- low-density amorphous InGaZnO4 (5.53 g/cm³), Zn atom (bonded to 4 O; 2.65 Å from the defect) at an O vacancy holding two H (charge +2; as one H on metal and a hydroxyl; the missing O was bonded to 2 In, 1 Ga and 1 Zn; nearest metals Ga at 1.7 Å, Zn at 2.0 Å, In at 2.6 Å, In at 2.9 Å and Ga at 3.1 Å): LAK on r²SCAN geometries (remark: such values missed their lab check; a learned potential made the glass) ⁶⁷Zn C_Q 20.7 MHz
- amorphous In-Zn oxide (In:Zn = 1:3), Zn atom (bonded to 5 O at 1.98 to 2.43 Å), defect-free, quenched sample 3: LAK on r²SCAN geometries (remark: such values missed their lab check; a learned potential made the glass) ⁶⁷Zn C_Q -20.5 MHz